Within RPBE//r2SCAN+rVV10, the reaction In(CH3)3(g) → In(CH3)2* + CH3* (dissociative adsorption; In(CH3)2 goes to the As atom and CH3 to the Ga atom) at two bonded surface atoms (bare Ga and bare As) on bare GaAs(110) surface (1.35 nm² cell) (remark: not checked against measurements) is found to have an adsorption energy before reaction (negative if bound) of 0.17 eV and a reaction energy from separated reactants to product of -0.37 eV.
An ordered monolayer of the alkyne C6H10 (R-C≡CH → RCC* + ½ H2, R = butyl) on bare NiAl(110) (4.33 molecules per nm², 1 per cell) was studied in rev-vdW-DF2 (remark: not checked against measurements), where its reaction energy per molecule relative to the uncoated surface and gas-phase molecules (negative = favorable) equals -1.54 eV, its area-normalized reaction energy with respect to the uncoated substrate and the vapor (negative values favorable) equals -6.7 eV/nm² and its bare-substrate work function equals 4.96 eV.
Within r2SCAN+rVV10, the band of the O-H stretch of hydrogen-bonded OH bonded to Si (the higher in wavenumber of 2 such; one mode per cell) at the reacting site after the step Si-O-H* + HfCl4 → Si-O-HfCl3* + HCl (earlier: SiCl4 binds at O-H and loses Cl as HCl, then H2O replaces the grafted group's Cl with OH, releasing HCl (three times)) on α-cristobalite SiO₂(101) with a single-silanol density of 4.9 nm⁻² (1.6 nm² cell) (remark: the product may have lower forms) is found to have an average length of the stretching bonds of 0.974 Å, a k_∥ (Cartesian, interatomic, along the bond) of 43.6 eV/Å² and a H-bond contact distance between H and O of 1.93 Å.
Within r²SCAN, a Ga atom (neighbours O at 1.83, 1.85, 1.90 and 1.91 Å; nearest metal Zn at 2.93 Å) in a-In–Ga–Zn–O with cation ratio In:Ga:Zn = 1:3:6 (defect-free, quenched sample 5) (remark: not checked against measurements; a learned potential made the glass) is found to have a Ga 1s BE shift (initial state only) vs. mean Ga BE of the defect-free film of 0.08 eV.
ferroelectric t-KNbO₃(001) (P4mm) between (001)-oriented vanadium plates with no voltage across them (17 cation planes thick, ending in KO, bcc V strained to fit the film, started as one domain, polarity named as it started) was studied in PBEsol on r2SCAN+rVV10 geometries (remark: the same calculation in HSE06 missed its lab check; the electrode is strained by up to 5.8%; the film split into two opposed domains, so its polarization and field are only means; sensitive to the k-mesh; carriers spilled into the film in r2SCAN+rVV10, so barriers and fields reflect a pinned band edge, not the interface; rough, as the potential in the film isn't linear), where its n-type Schottky barrier with polarisation pointing away from the interface equals -0.48 eV, its electron Schottky barrier height with polarization pointing toward the interface equals -0.49 eV, its E_F − E_V at the interface that the polarisation points away from equals 2.00 eV and its hole Schottky barrier height with polarization pointing toward the interface equals 2.01 eV.
the reaction cyclo[CH(O)CHCHCHCHCH]* → C6H6* + O* on Ir(100) was studied in rev-vdW-DF2 (remark: not checked against measurements), where its reaction energy with each species adsorbed separately equals -1.15 eV.
A Pt(Zn) center in zinc oxide (net spin 1 μB at charge +1 and 0 μB at charge 0) was studied in HISS + one-dimensional multiphonon theory with HSE06 coupling (remark: the spin is unsure; from an extrapolated curve; such values missed their lab check badly, and real capture can be far faster), where its direct nonradiative multiphonon hole capture cross section at T = 300 K, initial charge state 0 equals 5.5e-20 cm².
A free-standing (11-20) nanofilm (thickness 0.64 nm) of Al₃Ir (P6₃/mmc) (3 atomic layers, 300 K, current along [0001]) was studied in RPBE on rescaled r2SCAN geometries (remark: not checked against measurements), where its ballistic conductance per width G/W at -0.2 eV relative to the Fermi level equals 3.88 G₀/nm, its ballistic conductance per width G/W at -0.1 eV relative to the Fermi level equals 3.48 G₀/nm, its ballistic conductance per width G/W at +0.1 eV relative to the Fermi level equals 3.50 G₀/nm and its ballistic conductance per width G/W at +0.2 eV relative to the Fermi level equals 3.15 G₀/nm.
gaseous MgCp(SiH3) (name: (cyclopentadienyl)(silyl)magnesium) was studied in r2SCAN-D4//ωB97X-D3(BJ) (remark: not checked against measurements), where its vertical ionisation energy (VIE) equals 8.49 eV, its adiabatic ionization potential equals 8.01 eV, its adiabatic electron affinity (EA_a) equals 0.28 eV and its vertical detachment energy of the anion equals 0.85 eV.
Within ωB97M-V//ωB97X-D3(BJ), the gas-phase proton-transfer reaction Si(OCH₃)₄ + PH₃ → CH₃OSi(OCH₃)(PH₂)OCH₃ + CH₃OH (remark: this method missed its lab check on activation energies) is found to have a Δ‡H at 298 K (singlet PES, referenced to separated reactants) of 207.6 kJ mol⁻¹.
Within r2SCAN+rVV10, a gain peak (mostly the C-O stretch of O bonded to C and W; the lower in wavenumber of 2 such) in the infrared difference spectrum (after less before, reacting groups only, field normal to the surface, 20 cm-1 line width) of the step Ru(dmbd)(CO)3 → Ru(dmbd)(CO)2* + CO* (dmbd = 2,3-dimethylbutadiene) on clean W(110) (1.1 nm² cell) (remark: such values missed their lab check in r2SCAN+rVV10; the product may have lower forms) is found to have a vibrational frequency in the harmonic approximation of 1385 cm^-1.
2H-phase MoSe₂ (P63/mmc) with 1% Sb-for-Se substitution (dopant concentration 3.2×10²⁰ cm⁻³) (bulk layered crystal, periodic array of neutral dopants, at the undoped r2SCAN+rVV10 lattice, site symmetry 3m) was studied in r2SCAN+rVV10 (remark: not checked against measurements), where its average bond length around Sb equals 2.734 Å, its off-centre displacement of antimony equals 0.26 Å and its mean nearest-neighbour distance at the substitution site in the pristine host equals 2.530 Å.
the reaction Ru(PhEt)(chd)* → Ru(cyclo[CH2CHCHCHCHCH])(PhEt)* + H* on Ru(10-15) precovered with 5.9 CO per nm² (1.69 nm² cell, PhEt: ethylbenzene, chd: 1,3-cyclohexadiene) was studied in rev-vdW-DF2 (remark: this method missed its lab check on clean surfaces' barriers), where its TS energy vs. gas-phase reactant equals -4.11 eV and its E_TS(covered) − E_TS(clean), both relative to the gas phase equals 1.15 eV.
Within LAK with a full core hole on r2SCAN geometries, the O atom (of those within 4 Å) whose 1s level changes most at an O vacancy (charge +2) in amorphous InGaZnO₄ generated with a cooling rate of 270 K/ps (remark: such values missed their lab check; a learned potential made the glass; some sites aren't minima in HSE06; some sites include a lasting rearrangement of the glass) is found to have an O K-edge absorption centroid shift relative to the same atom without the defect, averaged over 34 sites of -0.03 eV, a shift in the centre of gravity of the O K-edge absorption with respect to the same atom in the absence of the defect, minimum across 34 sites of -0.94 eV, an O K-edge XAS center-of-mass shift relative to the same atom with no defect (top of the range over 34 sites) of 0.56 eV, a spread (1 s.d.) of the shift in the centre of gravity of the O K-edge absorption among 34 sites of 0.32 eV, a defect-induced shift of the O K-edge XANES centroid for the same atom (mean of the 4 sites with 2 In + 1 Ga coordination) of -0.10 eV and a defect-induced shift of the O K-edge XANES centroid for the same atom (mean of the 3 sites with 2 In + 2 Zn coordination) of 0.06 eV.
Within HSE, the (N(O) + P(Si)) complex in zircon (ZrSiO₄) (in its lowest form at each charge) (remark: not checked against measurements) is found to have a (0/+) thermodynamic transition level above the valence band edge of 1.69 eV, a rate of change with pressure of E_T − E_V for the (+1/0) level of -6 meV/GPa and a shift per unit pressure of the (+1/0) trap depth measured from the conduction band edge, E_C − E_T of 33 meV/GPa.
An O atom (bonded to 1 In and 2 Ga; 3.33 Å from the defect) at an O vacancy (charge +2; the missing O was bonded to 2 In and 1 Ga; nearest metals Ga at 2.1 Å, In at 2.2 Å, In at 2.4 Å, Ga at 2.9 Å and Ga at 3.4 Å) in amorphous oxide of In and Ga in the atomic ratio 1:2 was studied in LAK on r2SCAN geometries (remark: such values missed their lab check; a learned potential made the glass), where its C_Q (e²qQ/h) of ¹⁷O equals 4.91 MHz.
The etch step SF4(g) → 3 F (each on 1 Si) + SF (on 1 N), with the surface's Si-N parted, and Si-N and Si-N formed (SF4 breaking its S-F bond) on clean (0001)-oriented β-Si₃N₄ surface (1.50 nm² cell) was studied in RPBE//r2SCAN+rVV10 (remark: not checked against measurements; the surface is metastable, as it has a lower form), where its product energy relative to the separated reactants equals -6.70 eV.
A Ga atom (neighbours O at 1.83, 1.88 and 1.89 Å; H at 1.64 Å; nearest metal In at 3.08 Å; 1.64 Å from the defect) at an O vacancy holding two H (charge +2; as one H on metal and a hydroxyl; the missing O was bonded to 2 In and 2 Ga; nearest metals Ga at 1.7 Å, In at 2.3 Å, In at 2.4 Å, Ga at 2.6 Å and In at 3.5 Å) in a-In–Ga–Zn–O with cation ratio In:Ga:Zn = 3:2:1 was studied in r²SCAN (remark: not checked against measurements; a learned potential made the glass; without the cell's charged background, about 0.2 eV higher per unit of positive charge; with the core hole its sign may differ), where its Ga 1s BE shift (initial state only) vs. mean Ga BE of the defect-free film equals 0.49 eV and its defect-induced initial-state shift in the Ga 1s binding energy of the same atom equals 0.24 eV.
Within r²SCAN, a Ga atom (bonded to 4 O; 3.19 Å from the defect) at an O vacancy (charge +2; the missing O was bonded to 3 Ga; nearest metals Ga at 1.9 Å, Ga at 1.9 Å, Ga at 2.1 Å, Ga at 3.2 Å and Zn at 3.5 Å) in amorphous Ga-Zn oxide (Ga:Zn = 2:1) (remark: such values missed their lab check; a learned potential made the glass; includes a lasting rearrangement of the glass) is found to have a gallium-71 quadrupolar coupling C_Q of 19.2 MHz and a quadrupolar asymmetry of 0.42.
Within PBE0-D3(BJ) on r2SCAN+rVV10 geometries, the reaction Si-O + HCl → Si-Cl + H-O of one molecule with one Si-O bond in BPSG oxide with atomic ratios B/Si = 3/14 and P/Si = 2/14 (simulation cell Si₂₈B₆P₄O₇₅) (at one 1.6 Å bond picked as typical, with the attacked Si bonded to 4 O, and the leaving O to 2 Si at an angle of 138° to the bond) (remark: barely checked against measurements; the glass is a bond-switching model; probably about 0.2 eV too low, to judge by coupled cluster on molecules; the attacked bond doesn't fully break) is found to have a saddle-point energy (isolated molecule + pristine glass taken as zero) of 1.61 eV and an E_a (from the molecule's lowest state next to the bond) of 2.00 eV.
a single Pt adatom at a B step (with a triangular microfacet) of Al(111) was studied in RPBE (remark: the adatom is metastable, as it's lower once it enters or rearranges the surface), where its E(step foot) − E(terrace) equals -0.950 eV.
A gain peak (mostly the Ge-H stretch of GeH bonded to three Ge; the higher in wavenumber of 2 such) in the infrared difference spectrum (after less before, reacting groups only, field normal to the surface, 20 cm-1 line width) of the step Ge-H* + SiMe3(NMe2) → Ge-SiMe3* + HNMe2 on hydrogen-terminated germanium (111) with one hydrogen atom on every surface atom (1.2 nm² cell) was studied in r2SCAN+rVV10 (remark: the product may have lower forms), where its vibrational frequency in the harmonic approximation equals 2072 cm^-1.
Within r2SCAN on r2SCAN+rVV10 geometries, an O atom (bonded to C) of intact adsorbed CO2 on F-terminated monoclinic HfO₂(001) (7.6 bridging F/nm²) (coverage 0.95 per nm²) (remark: one of several forms of this termination; the surface is metastable, as it has a lower form; less sure, as electrons probably drifted into a level that the hole pulls down) is found to have a Bader charge on core-ionised O, counting the hole's positive charge of -0.57 e and an increase in the adsorbate's Bader electron population with the core hole (an overestimate of the charge transfer) of 0.15.
Within HSE06 ΔSCF on r2SCAN+rVV10 geometries, a C atom (in C2H3O2; bonded to 2 O and C) of reacted acetic acid (split into C2H3O2 (on Al) and H (on O)) on bare amorphous Al2O3 (coverage 0.90 per nm²) (remark: not checked against measurements; one small patch, and a learned potential made the glass; other products may be lower; less sure, as electrons probably drifted into a level that the hole pulls down) is found to have a C 1s binding energy minus that of C bonded to 2 O and C in gaseous AcOH of -0.65 eV.
the reaction SiCl2N(CH3)2* → N(CH3)2* + SiCl2* on Si/Ti-terminated Ti5Si3(0001) was studied in RPBE//rev-vdW-DF2 (remark: not checked against measurements; the program warned about an electronic state), where its reaction energy with each species adsorbed separately equals 0.01 eV.
Within r2SCAN-D4/SMD//B3LYP-D4, Si–O bond cleavage by H2O in the hafnium silicate cluster SiF₃-OHf(OH)₃ in aqueous solution (3 further explicit waters, in pure water, associative path) (remark: this method missed its lab check; includes the metal's uptake of water; the metal may hold too few waters; forms with a further bridge, which can be much lower, were left out) is found to have a G_rel of the reactant complex (RC) at 25 °C, with the infinitely separated reactants set to zero of -49.8 kJ mol⁻¹, an activation free energy ΔG‡ from the isolated reactants to TS1 at 25 °C (H transfer with formation of the Si-O bond) of -22.6 kJ mol⁻¹, a relative free energy ΔG of the adduct IM1 at 25 °C (separated reactants taken as zero) of -54.5 kJ mol⁻¹, a free energy of the second transition state (2 hydrogen transfers) with respect to the isolated reactants at 25 °C of -20.5 kJ mol⁻¹, a G_rel of intermediate 2 (adduct, 25 °C, reference: reactants at infinite separation) of -34.8 kJ mol⁻¹ and a G(TS3, Si-O forming) − G(separated reactants) at 25 °C of -14.1 kJ mol⁻¹.
aqueous Si-Br bond hydrolysis in the halogen-etched Si model cluster Si(SiH₃)₃-Br (2 further explicit waters, in pure water, associative path) was studied in r2SCAN-D4/SMD//B3LYP-D4 (remark: this method missed its lab check; rough, as its top isn't a saddle), where its ΔG‡ at 25 °C (maximum rise in G from the reactants or any prior minimum) equals 26.8 kJ mol⁻¹ and its lg(k/s⁻¹) per bond from Eyring theory in pure H2O at 25 °C equals 8.1.
germanium-doped Hf₀.₇₅Zr₀.₂₅O₂ in the polar Pca2_1 phase, Ge on 6.25% of cation sites (stress-free, one quasi-random Hf23Zr7Ge2O64 cell, lowest unconstrained path found for polarization reversal in 32 formula units) was studied in r2SCAN+rVV10 (remark: not checked against measurements), where its polarisation switching barrier equals 29.7 meV per formula unit.
Within LAK on r2SCAN geometries, an In atom (bonded to 5 O; 3.17 Å from the defect) at interstitial H (charge -1; as H on metal; nearest metals In at 1.8 Å, Zn at 2.2 Å, In at 2.8 Å, In at 3.2 Å and In at 3.2 Å) in a-In–Ga–Zn–O with cation ratio In:Ga:Zn = 10:1:1 (remark: such values missed their lab check, which had only other elements; a learned potential made the glass; usually not the lowest form at this charge; includes a lasting rearrangement of the glass) is found to have a ¹¹⁵In C_Q of 239 MHz.
Within HSE, a NH-decorated O vacancy near the interface of amorphous SiO₂ on a β-Ga₂O₃(-201) substrate (1.0 Å into the β-Ga2O3 from interface 1) (remark: one site in one model; the passivant doesn't stay bonded at the defect; not checked against measurements) is found to have a NH binding energy (positive = bound) vs. the free radical, charge state +2 before and after of 2.07 eV, a NH binding energy (positive = bound) vs. the free radical, charge state +1 before and after of 5.09 eV, a NH binding energy (positive = bound) vs. the free radical, charge state 0 before and after of 7.33 eV, a binding energy (positive if bound) relative to a free NH radical (Fermi level at mid-gap of β-Ga2O3) of 4.18 eV and a binding energy (positive if bound) relative to a free NH radical (Fermi level at the CBM of β-Ga2O3) of 7.33 eV.
the first transition state in the aqueous cleavage of the Si-Ge bond of Si(GeH3)(OH)2-GeH3 (a cluster model of SiGe) by water (3 further explicit waters, in pure water, associative path; at this point: Si-O forms) was studied in ωB97M-V/SMD//B3LYP-D4, where its Wiberg bond index of the Si–Ge bond to the leaving group equals 0.90, its IAO-derived charge of the silicon center equals 1.19 e, its charge of the departing Ge atom in the intrinsic atomic orbital basis equals 0.16 e and its Si-O WBO (bond being formed) equals 0.23.
A free-standing [110] NW (diameter 1.46 nm) of platinum dialuminide (Fm-3m) (41 atoms per repeat, as Al27Pt14) was studied in PBEsol on rescaled r2SCAN geometries (remark: this method missed its lab check on elements' work functions), where its work function equals 4.30 eV.